Formula & Symmetry & System & Theory & Remark & Result \\
\hline
InAl2As2Sb & I-4m2 & (100) surface, 6.3 Å film & LDA & doubtful: the gap is so narrow that the bands may be crossed or inverted & computed direct band gap 0.534 eV \\
monoclinic WSb$_2$S(110) & C2/m & 12.5 Å film & PBEsol & - & density of electronic states g(E) within roughly 0.2 eV on either side of the Fermi level 0.334 states/eV per atom \\
Sc4InC2S & P-6m2 & (11-20) surface, 6.7 Å film & r2SCAN & - & surface energy per unit area 1.53 J m⁻² \\
orthorhombic Na$_2$CsF$_3$(010) & Immm & 6.9 Å film & HSE06 & - & conduction band minimum below the vacuum level 0.82 eV \\